Calculated properties

Formula & Space group & Case & Functional & Remark & Result \\
\hline
ionizing electron–Nb(NH$_{2}$)$_{4}$ collision producing Nb(NH$_{2}$)$_{3}$ + NH$_{2}$⁺ + 2e in the gas phase & - & - & B2GP-PLYP-D3(BJ)//ωB97X-D3(BJ) & not checked against measurements & thermodynamic threshold energy at 0 K 15.08 eV \\
pre-reactive complex for gas-phase ligand exchange between ZrCl$_{4}$ and SiH$_{3}$N(CH$_{3}$)$_{2}$ to give Zr(N(CH$_{3}$)$_{2}$)Cl$_{3}$ and SiH$_{3}$Cl & - & spin singlet & PBE0-D3(BJ)//ωB97X-D3(BJ) & not checked against measurements & enthalpy at 298 K with respect to the infinitely separated reactants -69.4 kJ mol⁻¹ \\
gaseous AsHI & - & name: hydridoiodoarsenic & ωB97M-V//ωB97X-D3(BJ) & - & arsenic 4p content of the orbital vacated by vertical electron removal 77 %; iodine 5p content of the orbital vacated by vertical electron removal 22 %; root-mean-square orbital radius r$_{rms}$ of the electron removed by vertical ionization 1.8 Å \\
pair of neutral Sr and Tl atoms in vacuum & - & lowest state found, referenced to the free atoms & scalar-relativistic PBE0 & not checked against measurements; lacks spin-orbit coupling, which matters here & pair potential V(r) at r = 1.8 Å 14.03 eV; pair potential V(r) at r = 2 Å 7.076 eV; pair potential V(r) at r = 2.2 Å 3.426 eV; pair potential V(r) at r = 2.4 Å 1.505 eV; pair potential V(r) at r = 2.6 Å 0.541 eV; pair potential V(r) at r = 2.8 Å 0.072 eV \\
cobalt disilicide & Fm$\bar{3}$m & fluorite structure, (001)[100] shear, other stress components relaxed & r²SCAN & past the first instability in r2SCAN & length of the most stretched Si–Si bond at 28% shear strain 3.294 Å; length of the most stretched Si–Si bond at 29.1% shear strain 3.308 Å; length of the most stretched Si–Si bond at 30.3% shear strain 3.325 Å; length of the most stretched Si–Si bond at 31.5% shear strain 3.344 Å \\
polar o-phase (Pca21) ZrO$_{2}$ (111) film with 5 layers of metal ions and vacuum on both sides & - & polar axis c, with 1 × (O²⁻ added on the positive face and O²⁻ taken off on the negative face) per 46 Å² cell & r2SCAN+rVV10 & not checked against measurements & average bond length in cation layer 1 from the positive polar surface 2.096 Å; average bond length in cation layer 2 from the positive polar surface 2.156 Å; average bond length in cation layer 3 from the positive polar surface 2.171 Å; average bond length in cation layer 4 from the positive polar surface 2.148 Å; average bond length in cation layer 5 from the positive polar surface 2.097 Å \\
gas-phase reaction Y(NEtMe)3 → YH(NEtMe)2 + MeN=CHMe & - & - & r2SCAN-D4//PBE0-D3(BJ) & not checked against measurements & ΔH_298K for the reaction 178.7 kJ mol⁻¹ \\
monoclinic HfO$_{2}$, space group P21/c, doped with barium (3.12% of cation sites) and containing 1.56% compensating oxygen vacancies & - & epitaxially strained to the (001) plane of the polar phase at +2% biaxial strain, in its own lowest-energy orientation, single Hf$_{31}$BaO$_{63}$ SQS & HSE06 on r2SCAN+rVV10 geometries & not checked against measurements & energy referenced to the polar Pca21 film -69.9 meV per formula unit \\
a regular O atom near the interface of amorphous HfO2 on amorphous InGa3Zn2O8 & - & 3.4 Å into the amorphous HfO2 from interface 1, total charge +1, reaction: O-H → H on another O, sought towards the channel's middle & r²SCAN & one path at one site in one model; an end point may not be fully relaxed; may include a change elsewhere in the stack; the path dips below its end; not checked against measurements & reverse activation energy 0.80 eV; reaction energy ΔE$_{r}$ (E$_{FS}$ − E$_{IS}$) -0.19 eV \\
IGZO & P2/m & oxygen interstitial, ordered cation arrangement, net magnetization 0 μB (q = +2), 1 μB (q = +1) & HSE06 & one vibration describes it poorly; such barriers missed their lab check, and real ones can be far lower & classical hole-capture energy barrier from the crossing of the configuration-coordinate curves, initial charge +1 1.09 eV \\
reaction N$_{2}$H$_{4}$* + Cl* → NH$_{2}$NH* + HCl* on the Mo(110) surface & - & - & optB88-vdW//rev-vdW-DF2 & the same calculation in rev-vdW-DF2 missed its lab check; only an estimate, as no saddle converged & activation barrier with respect to the separately adsorbed reactants 2.07 eV \\
EtSH adsorbed on Ir(111), with a quarter layer of O in fcc hollows (2×2) & - & adsorbed without dissociation, 0.98/nm² & r2SCAN+rVV10 & not checked against measurements & adsorbate binding energy E$_{b}$ (more negative = stronger binding) -1.87 eV \\
C at the asymmetric 82° grain boundary (-1 3 -2)/(-1 0 1) in C54 TiSi2 & - & lowest arrangement found, 4.97 solute atoms per nm², with a the shortest axis and c the longest & PBEsol + Landauer transport & the same calculation in r2SCAN missed its lab check on pure metals' clean boundaries & segregation-induced change in GB specific resistance 0.53 fΩ m²; ASR (area-specific resistance) 2.54 fΩ m²; 1 − T̄ for electrons incident from the ($\bar{1}$ 3 $\bar{2}$) grain (T̄ = mean transmission probability) 61.3 %; 1 − T̄ for electrons incident from the ($\bar{1}$ 0 1) grain (T̄ = mean transmission probability) 62.3 %; G/A (Landauer) 0.2433 ×10¹⁵ S/m² \\
pair of neutral Zn and Hg atoms in vacuum & - & screened-to-unscreened ratio of the internuclear potential, for the lowest state found & scalar-relativistic r2SCAN & not checked against measurements & Coulomb screening factor for atoms 0.35 Å apart 0.0847; Coulomb screening factor for atoms 0.4 Å apart 0.0662; Coulomb screening factor for atoms 0.45 Å apart 0.0526; Coulomb screening factor for atoms 0.5 Å apart 0.0420; Coulomb screening factor for atoms 0.6 Å apart 0.0265; Coulomb screening factor for atoms 0.7 Å apart 0.0172 \\
clean Cu(111) surface & - & tetrakis(dimethylamido)hafnium adsorbed on a full inhibitor layer of methanesulfonic acid (bound by MeSO3H → CH3SO3* + ½ H2; 5.4 per nm²), 1.48 nm² surface unit cell & transition-state theory on optB88-vdW//r2SCAN+rVV10 & not checked against measurements; the reference layer relaxed to a lower form; with estimated vibrations & log10 of the rate coefficient for molecular desorption in s⁻¹ at 150 °C 10.6; log10 of the rate coefficient for molecular desorption in s⁻¹ at 250 °C 12.2 \\
clean MgO(100) surface & - & etch step *MgF + HF(g) → *MgF-F + H (on 1 O) (HF splitting its H-F bond; once the site has reacted with 1 HF), 1.41 nm² supercell & RPBE//r2SCAN+rVV10 & not checked against measurements; other bonds change too; the product isn't quite the equation's & product energy minus the sum of the isolated reactant energies -0.45 eV \\
zinc-blende Si$_{0.5}$Ge$_{0.5}$ & F$\bar{4}$3m & iron interstitial, an ordered alloy, charge +1, spin 3/2, about C3v symmetry, nucleus: Ge with 4 Si at 2.40 to 2.44 Å and 1 Fe at 2.84 Å, 2.84 Å from the atom with the most spin, mean of 3 alike & r2SCAN on HSE06 geometries & the isotropic part lacks core polarization & isotropic component of the germanium-73 hyperfine tensor -2.84 MHz; anisotropic ⁷³Ge hyperfine coupling constant b (A∥ = a + 2b) 0.31 MHz \\
amorphous Si3N4 with 4.3 NH2 and 4.3 NH per nm² & - & reaction [C2H3O2]* + Hf(NMe2)4 → NMe2* + [C2H3O2]Hf(NMe2)3 (Hf(NMe2)4 = tetrakis(dimethylamido)hafnium) at a full inhibitor layer of acetic acid (bound by AcOH + NH2* → C2H3O2* + NH3; 4.3 per nm²), 1.16 nm² cell & ωB97M-V//r2SCAN+rVV10 & not checked against measurements; its edge-sharing tetrahedra may be unusually reactive; one patch of a glass that a learned potential made; the slab has a lower form & adsorbed-product state energy with respect to the isolated reactants -1.59 eV; reaction energy between isolated reactants and isolated products -0.70 eV \\
amorphous In-Ga-Zn oxide (In:Ga:Zn = 1:3:6) & - & O atom (bonded to 1 Ga and 3 Zn; 3.96 Å from the defect) at an O vacancy holding two H (charge +2; as one H on metal and a hydroxyl; the missing O was bonded to 1 In, 1 Ga and 1 Zn; nearest metals Ga at 2.1 Å, Zn at 2.5 Å, In at 2.7 Å, Zn at 3.3 Å and Ga at 3.5 Å) & LAK on r2SCAN geometries & such values missed their lab check; a learned potential made the glass & nuclear quadrupole coupling constant C_Q of ¹⁷O -1.39 MHz \\
bare Ru(0001) & - & C atom (bonded to H, 2 C and Ru; one of 5 alike) of intact adsorbed (benzene)(1,3-cyclohexadiene)ruthenium, coverage 0.99 per nm² & r2SCAN ΔSCF on r2SCAN+rVV10 geometries & not checked against measurements; partly dissociated, with a bond stretched by over 18%; at best metastable, as a reacted form is lower & core-level C 1s binding-energy shift (relative to C bonded to H, 2 C and Ru in gaseous Ru(C6H6)(chd), 1.43, 1.52 and 2.16 Å from its heavy neighbours, after adding the adsorbate-free surface's work function) 0.04 eV; initial-state part of the C 1s shift (relative to C bonded to H, 2 C and Ru in gaseous Ru(C6H6)(chd), 1.43, 1.52 and 2.16 Å from its heavy neighbours, after adding the adsorbate-free surface's work function) 2.17 eV; final-state (screening) part of the C 1s shift (relative to C bonded to H, 2 C and Ru in gaseous Ru(C6H6)(chd), 1.43, 1.52 and 2.16 Å from its heavy neighbours, after adding the adsorbate-free surface's work function) -2.13 eV \\
atomic Cl adsorbed on bare NiSi(010), in the setting Pnma, whose b is the shortest axis & - & coverage 0.89 per nm² & RPBE & the thin slab distorts; the surface is metastable, as it has a lower form & shortest Cl_ads–Si_surf bond distance 2.12 Å \\
amorphous mixed oxide of indium, gallium and zinc in the atomic proportions 1:3:2 & - & Zn atom (bonded to 4 O; 2.39 Å from the defect) at interstitial H (charge +1; as a hydroxyl; nearest metals Ga at 2.3 Å, Zn at 2.4 Å, Zn at 2.7 Å, Zn at 2.7 Å and Ga at 3.2 Å) & r²SCAN & such values missed their lab check; a learned potential made the glass & C_Q(⁶⁷Zn) 21.2 MHz; EFG asymmetry parameter η 0.42 \\
gas-phase reaction InMe2(NHEt) → InMe2(NH2) + C2H4 & - & - & CCSD(T)//PBE0-D3(BJ) & not checked against measurements & ΔH_298K for the reaction 61.0 kJ mol⁻¹ \\
wurtzite AlN co-doped with Ca (4.17% of cation sites) and Ti (4.17% of cation sites) & - & single-domain, fully relaxed Al$_{44}$Ca$_{2}$Ti$_{2}$N$_{48}$ supercell, one special quasi-random structure & r²SCAN & not checked against measurements & elastic modulus C11 371 GPa; elastic modulus C12 138 GPa; elastic modulus C13 112 GPa; elastic modulus C33 335 GPa; elastic modulus C44 113 GPa \\
cleavage of hydrogen from surface-bound CH$_{2}$CHC, with CH$_{2}$CC and H both staying adsorbed, on Al$_{3}$Ti(110) terminated by aluminum & - & - & rev-vdW-DF2 & - & breaking C-H bond distance at the TS 1.65 Å; magnitude of the TS imaginary frequency with the slab atoms held fixed 690 cm^-1; Bader charge on the adsorbate in the transition state (net) -2.59 e; ZPE correction to the forward barrier -0.18 eV \\
hydroxylated low-quartz SiO$_{2}$(0001) with 9.7 geminal Si-OH per nm² & - & etch step (*O)2Si(OH)2 + HI(g) → (*O)2SiI(OH) + H2O(g) (HI replacing OH), surface unit cell of 1.44 nm² & ωB97M-V//r2SCAN+rVV10 with a CCSD(T) cluster correction & not checked against measurements & adsorption energy E$_{ads}$ prior to reaction, with negative values for exothermic adsorption -0.24 eV; ΔE (separated reactants → separated products) 0.78 eV; ΔE from separated reactants to adsorbed products, prior to desorption 0.34 eV; reaction energy of the product desorption step 0.44 eV \\
α-AlF$_{3}$(01$\bar{1}$2) decorated with a single added AlF$_{3}$ unit & - & reaction Al* + 3 F* + 2 CO(g) → AlF3(CO)2(g) at the added Al atom (originally bonded to 5 F), surface unit cell of 1.92 nm² & r2SCAN+rVV10 & not checked against measurements & overall reaction energy, normalized per atom removed 2.34 eV \\
iridium oxide & P4$_{2}$/mnm & fluorine interstitial, F absorbed from F$_{2}$ gas into its preferred site, coordinated to 2 Ir and 6 O & r2SCAN+rVV10 on rescaled r2SCAN geometries & not checked against measurements & dissolution energy neglecting zero-point vibrations 1.69 eV; E$_{sol}$ incl. r2SCAN ZPE 1.73 eV \\
a-Ga$_{2}$O$_{3}$ & - & O atom (neighbours Ga at 1.86 Å (which has 4 O), Ga at 1.89 Å (4 O), Ga at 1.93 Å (4 O); 1.45 Å from the defect) at an O vacancy (charge +1; the missing O was bonded to 3 Ga; nearest metals Ga at 1.7 Å, Ga at 1.8 Å, Ga at 2.1 Å, Ga at 3.1 Å and Ga at 3.1 Å) & HSE06 on r2SCAN geometries & not checked against measurements; a learned potential made the glass; this form is never the stable one in HSE06 & ¹⁷O isotropic hfcc -156 MHz; smallest-magnitude principal component of the oxygen-17 hyperfine interaction -143 MHz; intermediate-magnitude ¹⁷O A-tensor principal component -143 MHz; principal ¹⁷O hyperfine coupling constant of largest magnitude -183 MHz \\
an isolated pair of neutral Cr and La atoms & - & lowest electronic state found, the interaction energy over the bare nuclei's repulsion & scalar-relativistic r2SCAN & not checked against measurements; r2SCAN's free La atom has a configuration that isn't the lowest in CCSD(T) & Coulomb screening factor for atoms 1 Å apart 0.00726; Coulomb screening factor for atoms 1.1 Å apart 0.00494; Coulomb screening factor for atoms 1.2 Å apart 0.00338; Coulomb screening factor for atoms 1.3 Å apart 0.00224; Coulomb screening factor for atoms 1.4 Å apart 0.00145; Coulomb screening factor for atoms 1.5 Å apart 0.000895 \\
tetragonal (P42/nmc) Hf0.5Zr0.5O2 with Ga on 6.25% of the cation sites and Ta on 6.25% of the cation sites & - & stress-free, one quasi-random Hf14Zr14Ga2Ta2O64 cell & r2SCAN+rVV10 & - & unit-cell volume per cation site 33.29 Å^3 \\
interstitial O in a stack of monoclinic ZrO$_{2}$(010) between TiN(001) electrodes with 5.5 extra O per nm² & - & at a distance of 10.4 Å from the surface atomic plane of the electrode at interface 1, within monoclinic ZrO$_{2}$, areal concentration 9.2×10¹³ cm⁻² & HSE06 & one site in one model; the defect moves or rebonds away from this site & charge state q(E$_{F}$ = E$_{F}$,electrode) -2 e; Bader electron transfer from the defect to the electrode -0.73; shortest interatomic distance from the O atom to a bonded neighbor, Zr 2.02 Å; Bader charge on O -1.31 e \\